Calculated properties

With r2SCAN+rVV10, we obtain for the removal of one surface atom as Au(g) on bare Au(111) (0.87 nm² cell) (remark: not checked against measurements; an upper bound) a lowest removal energy found among the sites, with any ligands supplied by the surface of 4.62 eV.
Calculations on the 108 O atoms in amorphous In-Ga-O with In:Ga = 2:1 (defect-free, melt-quenched sample 5) with DFT (r2SCAN) (remark: such values missed their lab check; a learned potential made the glass) yield an average magnitude of the ¹⁷O quadrupole coupling constant C_Q over all O atoms of 3.42 MHz, an average absolute ¹⁷O NQCC (C_Q) across the 47 sites bonded to 3 metal cations of 4.77 MHz and an average absolute ¹⁷O NQCC (C_Q) across the 61 sites bonded to 4 metal cations of 2.38 MHz.
With DFT (PBEsol), we obtain for the band of the rock of CH3 bonded to Si (the 2nd highest in wavenumber of 3 such; 3 modes per cell) at the reacting site after the step SiMe3(NMe2) → SiMe3* + NMe2* on bare beta-Si3N4 (0001) (supercell cross-section 1.5 nm²) (remark: such values missed their lab check in r2SCAN+rVV10; the product may have lower forms) an intensity-weighted mean harmonic frequency of 781 cm-1.
Calculations on an O atom (neighbours Ga at 1.88 Å (which has 4 O), Ga at 1.91 Å (4 O), Zn at 1.93 Å (3 O); 2.98 Å from the defect) at an O vacancy (charge +2; the missing O was bonded to 2 Ga and 1 Zn; nearest metals Zn at 2.6 Å, Zn at 3.0 Å, Ga at 3.1 Å, Ga at 3.2 Å and Ga at 3.6 Å) in amorphous Ga-Zn-O with Ga:Zn = 2:1 with DFT (r2SCAN) (remark: such values missed their lab check; a learned potential made the glass) yield a ¹⁷O QCC (C_Q) of 6.52 MHz and a quadrupolar asymmetry of 0.31.
Calculations on o-ZrO2 (Pca2₁, polar) with 3.12% of O sites vacant and uncompensated (constrained to polar-phase (111) (ε_biaxial = +2%), own most stable orientation, Zr32O62 per cell) with DFT-LDA (remark: not checked against measurements) yield a minimum pseudocubic lattice parameter of 5.047 angstrom, a b_pc (a_pc ≤ b_pc ≤ c_pc) of 5.054 angstrom and a largest pseudocubic lattice parameter of 5.254 angstrom.
Calculations on a Ti–Li defect pair (Ti_Hf–Li_i) in monoclinic HfO2 (net spin moment: 0 μB for charge +1, 1 μB for charge 0) with hybrid DFT (HSE06) (remark: from an extrapolated curve; such barriers missed their lab check, and real ones can be far lower) yield a classical barrier to electron trapping by the defect in charge state +1, from configuration-coordinate curves of 0.34 eV.
Calculations on the surface step Al(C2H5)* + H* → Al* + C2H6* on a RuAl(110) surface terminated by both Al and Ru with harmonic transition-state theory on r2SCAN+rVV10//rev-vdW-DF2 (remark: the same calculation in rev-vdW-DF2 missed its lab check on barriers; the slab's lower magnetic state isn't used) yield a log10 of the forward rate coefficient in s⁻¹ per surface site at 200 °C, for unit coverages of the reactants of -5.9, a log10 of the forward rate coefficient in s⁻¹ per surface site at 300 °C, for unit coverages of the reactants of -2.5, a log10 of the forward rate coefficient in s⁻¹ per surface site at 400 °C, for unit coverages of the reactants of -0.2 and a log10(k_rev/s⁻¹) at 300 °C, per site at unit coverages of 2.2.
With harmonic transition-state theory on optB88-vdW//rev-vdW-DF2, we obtain for fluorine transfer to the surface (WOF4* → WOF3* + F*) on tetragonal WSi2(112) with Si termination and an initial F adatom density of 14.5 nm⁻² (cell cross-section 1.24 nm^2) (remark: the same calculation in rev-vdW-DF2 missed its lab check on clean surfaces' barriers; the surface itself rearranges; the layer has a lower arrangement that the search missed; the layer rearranges into a higher form than its reference, and a lower one may exist; may include a further rebuilding of the surface; may be too fast, as any rise to the separated fragments isn't counted) a base-10 logarithm of the forward reaction rate constant in s⁻¹ at 200 °C of -9.1, a base-10 logarithm of the forward reaction rate constant in s⁻¹ at 300 °C of -5.4 and a base-10 logarithm of the forward reaction rate constant in s⁻¹ at 400 °C of -2.9.